Calculated properties

BaAuGa (P63/mmc) by r2SCAN → net spin moment 0.0 μB per atom
MgNiCoF6 (P-31c) by r2SCAN+U → net spin moment 0.1 μB per atom